When La2GaTe (R-3m, no. 166) is calculated with r2SCAN+SOC (remark: doubtful: it includes the strain energy of another functional's geometry), the energy of formation is -1.19 eV/atom.
We ran PBEsol+DMFT on KRuO3 (P2_1/c, no. 14) and found that its largest lasting moment of a d shell in the paramagnet is 0.669 μB and its largest instantaneous moment of a d shell is 1.568 μB.
When a neutral Ga vacancy defect (VGa) (5-fold site) in LaRhNiGa2 (P4/nmm, no. 129) (30-atom cell, from the pure elements) is calculated with MS-B86bl (remark: doubtful: it includes the strain energy of another functional's geometry), the defect formation energy is 2.86 eV.
When Ba2HfZrF12 (C222, no. 21) is calculated with DFT-PBEsol (remark: doubtful: two programs disagree under PBEsol), the mean electron mass is 7.46 m_e.
We ran DFT-PBEsol on a neutral interstitial O atom (O_i) in Mg3Pd (P6_3cm, no. 185) (24-atom cell, Mg-rich) and found that its defect formation energy is -3.78 eV.
We ran PBEsol+DMFT on Ca on the Mg site (CaMg) in ilmenite MgTiO3 (1 in 14) and found that its largest lasting moment of a d shell in the paramagnet is 0.024 μB and its largest instantaneous moment of a d shell is 1.171 μB.
We ran DFT-HSE06 on a neutral Ba vacancy defect (VBa) (4-fold site) in Ba3PtO4 (I4/mmm, no. 139) (32-atom cell, from the pure elements) (remark: doubtful: it includes the strain energy of another functional's geometry) and found that its defect formation energy is 4.32 eV.
When NiAlS2 (I-42d) is calculated with PET-OMat-S (machine-learned potential), the bulk modulus is 86 GPa.
We ran rVV10 on Re2SSe2Te (P-1, no. 2) and found that its hole mass (harmonic mean over directions) is 0.874 m_e, its shear modulus (Hill average) is 28.69 GPa, its Young's modulus (Hill average) is 72.48 GPa and its Poisson's ratio (Hill average) is 0.263.
When BaTeS3 (Pnma) is calculated with DFT-PBEsol, the volume is 26.9 Å³/atom.
We ran DFT-r2SCAN on a two-dimensional crystal of NbGeTe4 (Cmc2_1, no. 36) (1 layer) and found that its density of states within about 0.2 eV of the Fermi level is 0.430 states/eV per atom.
We ran DFT-r2SCAN on Sr4Cu4BiSb3 (Imm2, no. 44) and found that its energy of formation is -0.79 eV/atom.
When the (10-10) surface of Ti6AuAs2 (P-62m) (18.2 Å film) is calculated with DFT-PBEsol, the work function is 4.04 eV.
When a neutral Se antisite on the S site (SeS) (site 3 of 3) in CdZn5S5Se (R3, no. 146) (48-atom cell) is calculated with DD-r2SCANH, the calculated widest gap near the Fermi level is 3.475 eV and the calculated gap between filled and empty levels is 3.475 eV.
We ran BEEF-vdW on the (010) surface of NbMo5 (C2/m) (6.7 Å film) (remark: doubtful: it includes the strain energy of another functional's geometry) and found that its surface energy is 2.95 J/m2.
When the (110) surface of V5WRu4 (P4/mmm, no. 123) (8.5 Å film) is calculated with DFT-r2SCAN, the surface energy is 2.73 J/m2.